Simulation summary

1. LaYV₂O₈ (I4̄m2), applied [110]–[001] shear of +2.25%: PET-MAD-S 1.6 (machine-learned potential) energy relative to the unstrained cell 0.872 meV/atom, shear stress 0.875 GPa
2. Li₂O (Fm3̄m), -2% isotropic strain within the (111) plane: PBE+D3(BJ) energy relative to the unstrained cell 4.116 meV/atom, mean in-plane stress, positive in tension -4.439 GPa
3. ScAuGe (P6₃mc), +2% isotropic strain within the (112̄0) plane: r2SCAN energy relative to the unstrained cell 6.704 meV/atom, mean in-plane stress, positive in tension 2.851 GPa
4. Pb₂SeTe (P4/mmm), -0.75% [110] uniaxial strain: GFN1-xTB (tight binding) energy relative to the unstrained cell 1.527 meV/atom, uniaxial stress, positive in tension -2.340 GPa
5. TiO₂(B) (C2/m), -2% isotropic strain within the (001) plane: PBEsol energy relative to the unstrained cell 11.54 meV/atom, mean in-plane stress, positive in tension -7.557 GPa
6. SnSiO4 (Pmn21), -0.75% biaxial strain in the (100) plane: LDA energy relative to the unstrained cell 1.465 meV/atom, mean in-plane stress, positive in tension -3.212 GPa
7. Al₅GaP₆ (P31m), (0001) biaxial strain, ε∥ = +1.6%, ε⊥ = 0: r2SCAN+D3(BJ)-ATM energy relative to the unstrained cell 7.241 meV/atom, mean in-plane stress, positive in tension 3.446 GPa
8. Ag₂PbGeSe₄ (I4̄), under uniaxial strain of +2% in the [110] direction, other dimensions fixed: MACE-MPA-0 (machine-learned potential) energy relative to the unstrained cell 1.565 meV/atom, uniaxial stress, positive in tension 0.822 GPa
9. Cs₂SnBr₂I₄ (Imm2), -0.8% [001] uniaxial strain: PBE energy relative to the unstrained cell 0.102 meV/atom, uniaxial stress, positive in tension -0.081 GPa
10. VB (Fm-3m), -2.25% uniaxial strain along [110]: AM05 (remark: doubtful: it includes the strain energy of another functional's geometry) energy relative to the unstrained cell 8.957 meV/atom
11. V₂CN (P4/mmm), -2.4% isotropic strain within the (110) plane: PET-OMat-S (machine-learned potential) energy relative to the unstrained cell 23.53 meV/atom, mean in-plane stress, positive in tension -18.79 GPa
12. arsenopyrite FeAsS, (100) biaxial strain, ε∥ = -3%, ε⊥ = 0: PET-OMat-S (machine-learned potential) energy relative to the unstrained cell 37.16 meV/atom, mean in-plane stress, positive in tension -14.75 GPa
13. Al₅InN₄As₂ (Cm), under uniaxial strain of +2.4% in the [001] direction, other dimensions fixed: PET-MAD-S 1.6 (machine-learned potential) energy relative to the unstrained cell 5.541 meV/atom, uniaxial stress, positive in tension 4.971 GPa
14. Ba₂ZrTiO₆ (Amm2), +1% [100] uniaxial strain: PET-MAD-S 1.6 (machine-learned potential) energy relative to the unstrained cell 0.981 meV/atom, uniaxial stress, positive in tension 2.261 GPa
15. Na6O2BrI (P4/mmm), +0.5% biaxial strain in the (100) plane: MACE-MPA-0 (machine-learned potential) energy relative to the unstrained cell 0.219 meV/atom, mean in-plane stress, positive in tension 0.332 GPa
16. CoCuSi₂ (Pmc2₁), +0.75% isotropic strain within the (001) plane: PBEsol (remark: doubtful) energy relative to the unstrained cell 1.129 meV/atom
17. Fe₂GaN₃ (Imm2), +1.2% isotropic strain within the (100) plane: SevenNet-0 (machine-learned potential) energy relative to the unstrained cell 1.190 meV/atom, mean in-plane stress, positive in tension 1.500 GPa
18. TlGaSSe (P3m1), (0001) biaxial strain, ε∥ = +2.25%, ε⊥ = 0: PBE+D3(BJ) energy relative to the unstrained cell 6.842 meV/atom, mean in-plane stress, positive in tension 1.883 GPa
19. layered hexagonal AlN (P6₃/mmc), +1.2% [0001] uniaxial strain: MACE-MPA-0+D3(BJ) (machine-learned potential) energy relative to the unstrained cell 0.971 meV/atom, uniaxial stress, positive in tension 2.639 GPa
20. ZrTi₂GeO₈ (Cm), applied [100]–[010] shear of +1.5%: LDA energy relative to the unstrained cell 0.277 meV/atom, shear stress 0.514 GPa
21. SiGe (Pnma), +2% [010] uniaxial strain: Tersoff (force field) energy relative to the unstrained cell 3.726 meV/atom, uniaxial stress, positive in tension 2.825 GPa
22. ZrNiAl (P6̄2m), -1.5% isotropic strain within the (0001) plane: PET-MAD-S 1.6 (machine-learned potential) energy relative to the unstrained cell 0.698 meV/atom, mean in-plane stress, positive in tension -0.401 GPa
23. Cu₆GaSn (Pmm2), -0.8% isotropic strain within the (001) plane: PET-OMAD-S (machine-learned potential) energy relative to the unstrained cell 0.793 meV/atom, mean in-plane stress, positive in tension -1.258 GPa
24. Ga₂AlBN₄ (Pm), (001) biaxial strain, ε∥ = -3%, ε⊥ = 0: SevenNet-0 (machine-learned potential) energy relative to the unstrained cell 28.97 meV/atom, mean in-plane stress, positive in tension -16.67 GPa
25. 10H-ZnS (P63mc), -3% uniaxial strain along [11-20]: Stillinger-Weber (force field) energy relative to the unstrained cell 4.837 meV/atom, uniaxial stress, positive in tension -3.077 GPa
26. Ag₂ZnGeS₄ (I4̄), -0.75% isotropic strain within the (001) plane: LDA energy relative to the unstrained cell 0.593 meV/atom, mean in-plane stress, positive in tension -0.547 GPa
27. InAlPSb (P3m1), +1% isotropic strain within the (101̄0) plane: PET-OMat-S (machine-learned potential) energy relative to the unstrained cell 1.529 meV/atom, mean in-plane stress, positive in tension 0.877 GPa
28. WMo₂ (P3̄m1), under uniaxial strain of +2.4% in the [0001] direction, other dimensions fixed: EAM (force field) energy relative to the unstrained cell 12.53 meV/atom, uniaxial stress, positive in tension 10.32 GPa
29. BiSbSe₂Te (R3m), +2.4% isotropic strain within the (0001) plane: PET-OMAD-S+D3(BJ) (machine-learned potential) energy relative to the unstrained cell 5.323 meV/atom, mean in-plane stress, positive in tension 1.255 GPa
30. In₂Hf₂O₇ (C2/m), applied [010]–[100] shear of +2.25%: PBE energy relative to the unstrained cell 0.825 meV/atom, shear stress 0.716 GPa
31. Ta₃Nb₃C₂N₄ (Pm), -1% isotropic strain within the (010) plane: PET-OMat-S (machine-learned potential) energy relative to the unstrained cell 4.653 meV/atom, mean in-plane stress, positive in tension -6.229 GPa
32. W₃MoO₁₂ (P4/mmm), -1% isotropic strain within the (110) plane: LDA energy relative to the unstrained cell 4.229 meV/atom, mean in-plane stress, positive in tension -4.757 GPa